Simulation summary

We ran r²SCAN+U+rVV10 on triclinic Cu5V2O10 (P-1) (remark: the magnetic order is undecided) and found that its site magnetic moment (max.) is 0.70 μ_B, its net magnetization is 0.00 T and its energy of the lowest non-ferromagnetic order relative to the ferromagnetic state is -20 meV per magnetic atom.
We ran DFT (r2SCAN) on triclinic Rb4CuSi2O7 (P-1) and found that its site magnetic moment (max.) is 0.62 μ_B, its net magnetization is 0.00 T and its energy of the lowest non-ferromagnetic order relative to the ferromagnetic state is -1 meV per magnetic atom.
We ran r²SCAN+rVV10 on orthorhombic Fe2VSe3 (Pmmn) (remark: the magnetic order is undecided) and found that its site magnetic moment (max.) is 2.93 μ_B, its net magnetization is 0.00 T and its magnitude of the spin polarisation of the Fermi-level density of states is 0.00 %.
We ran DFT (r2SCAN) on monoclinic GdMoO5 (P2_1/c) (remark: the magnetic order is undecided) and found that its site magnetic moment (max.) is 6.85 μ_B, its net magnetization is 0.00 T and its energy of the lowest non-ferromagnetic order relative to the ferromagnetic state is -1 meV per magnetic atom.
We ran r²SCAN+rVV10 on tetragonal LaCr4N4 (I4/m) and found that its site magnetic moment (max.) is 2.06 μ_B, its net magnetization is 0.00 T, its magnitude of the spin polarisation of the Fermi-level density of states is 0.00 % and its energy of the lowest non-ferromagnetic order relative to the ferromagnetic state is -231 meV per magnetic atom.
When YSc2Te (Cmcm) is calculated with DFT (r2SCAN), the site magnetic moment (max.) is 0.20 μ_B, the net magnetization is 0.11 T, the magnitude of the spin polarisation of the Fermi-level density of states is 7 % and the energy of the lowest non-ferromagnetic order relative to the ferromagnetic state is 4 meV per magnetic atom.
We ran r²SCANh on triclinic Li16Tl15Zn16MnS32 (P1) (remark: the magnetic order is undecided) and found that its site magnetic moment (max.) is 4.71 μ_B and its net magnetization is 0.04 T.
We ran r²SCAN+U on YCoW2O8 (P2) (remark: the magnetic order is undecided) and found that its site magnetic moment (max.) is 2.57 μ_B, its net magnetization is 0.00 T and its energy of the lowest non-ferromagnetic order relative to the ferromagnetic state is -44 meV per magnetic atom.
When Ir2VTe2 (Pnma) is calculated with r²SCAN+rVV10, the site magnetic moment (max.) is 1.39 μ_B, the net magnetization is 0.00 T, the magnitude of the spin polarisation of the Fermi-level density of states is 0.00 % and the energy of the lowest non-ferromagnetic order relative to the ferromagnetic state is -22 meV per magnetic atom.
We ran r²SCAN+U on monoclinic erbium nickelate (remark: 4f moments left out) and found that its site magnetic moment (max.) is 1.48 μ_B, its net magnetization is 0.22 T and its energy of the lowest non-ferromagnetic order relative to the ferromagnetic state is 26 meV per magnetic atom.
We ran r²SCAN+rVV10 on orthorhombic silver(II) fluoride (AgF2) (Pbcn) and found that its site magnetic moment (max.) is 0.47 μ_B, its net magnetization is 0.00 T and its energy of the lowest non-ferromagnetic order relative to the ferromagnetic state is -58 meV per magnetic atom. Experimentally, AgF2 (orthorhombic, Pbca) has an ordered moment of 0.66 μB (for Ag, 4.2 K).
We ran r²SCAN+U on rhombohedral SrMgFe2Ti2(PO4)6 (R3) and found that its site magnetic moment (max.) is 4.04 μ_B, its net magnetization is 0.00 T and its energy of the lowest non-ferromagnetic order relative to the ferromagnetic state is -18 meV per magnetic atom.
When orthorhombic ScCd2 (Cmcm) is calculated with DFT (r2SCAN) (remark: the magnetic order is undecided), the site magnetic moment (max.) is 0.53 μ_B, the net magnetization is 0.00 T, the magnitude of the spin polarisation of the Fermi-level density of states is 0.00 % and the energy of the lowest non-ferromagnetic order relative to the ferromagnetic state is -3 meV per magnetic atom.
When α-Sr2VO4 (I4/mmm) is calculated with r²SCANh, the site magnetic moment (max.) is 0.76 μ_B, the net magnetization is 0.00 T and the energy of the lowest non-ferromagnetic order relative to the ferromagnetic state is -46 meV per magnetic atom.
We ran DFT (r2SCAN) on tetragonal Sn2MoO6 (P4_2/mnm) and found that its site magnetic moment (max.) is 1.06 μ_B, its net magnetization is 0.00 T and its energy of the lowest non-ferromagnetic order relative to the ferromagnetic state is -15 meV per magnetic atom.
When monoclinic NaCrW2O8 (P2/c) is calculated with r²SCAN+U, the site magnetic moment (max.) is 2.41 μ_B, the net magnetization is 0.00 T and the energy of the lowest non-ferromagnetic order relative to the ferromagnetic state is -5 meV per magnetic atom.
When tetragonal Mo8Cr (I4/mmm) is calculated with DFT (r2SCAN), the site magnetic moment (max.) is 1.34 μ_B, the net magnetization is 0.00 T, the magnitude of the spin polarisation of the Fermi-level density of states is 0.00 % and the energy of the lowest non-ferromagnetic order relative to the ferromagnetic state is -40 meV per magnetic atom.
We ran DFT (r2SCAN) on orthorhombic YMnGe (Pnma) and found that its site magnetic moment (max.) is 3.85 μ_B, its net magnetization is 0.00 T, its magnitude of the spin polarisation of the Fermi-level density of states is 0.00 % and its energy of the lowest non-ferromagnetic order relative to the ferromagnetic state is -73 meV per magnetic atom.
We ran DFT (r2SCAN) on Mn3Pd9Ga3Al (P4/mmm) (remark: the magnetic order is undecided) and found that its site magnetic moment (max.) is 4.09 μ_B, its net magnetization is 0.67 T and its magnitude of the spin polarisation of the Fermi-level density of states is 9 %.
We ran DFT (r2SCAN) on tetragonal MgFeGe (P4/nmm) and found that its site magnetic moment (max.) is 2.69 μ_B, its net magnetization is 0.61 T, its magnitude of the spin polarisation of the Fermi-level density of states is 9 % and its energy of the lowest non-ferromagnetic order relative to the ferromagnetic state is 6 meV per magnetic atom.
When NdPa2O6 (P-3m1) is calculated with hybrid DFT (HSE06) (remark: 4f moments left out; the magnetic order is undecided), the site magnetic moment (max.) is 0.71 μ_B and the net magnetization is 0.09 T.
When Ni3Pt4Sn (I4/mmm) is calculated with DFT (r2SCAN), the site magnetic moment (max.) is 0.98 μ_B, the net magnetization is 0.34 T, the magnitude of the spin polarisation of the Fermi-level density of states is 56 % and the energy of the lowest non-ferromagnetic order relative to the ferromagnetic state is 7 meV per magnetic atom.
We ran DFT (r2SCAN) on rhombohedral MgZr3Co8 (R3m) and found that its site magnetic moment (max.) is 1.51 μ_B, its net magnetization is 0.63 T, its magnitude of the spin polarisation of the Fermi-level density of states is 45 % and its energy of the lowest non-ferromagnetic order relative to the ferromagnetic state is 34 meV per magnetic atom.
When monoclinic La4WSi5O18 (Pm) is calculated with DFT (r2SCAN), the site magnetic moment (max.) is 0.75 μ_B and the net magnetization is 0.06 T.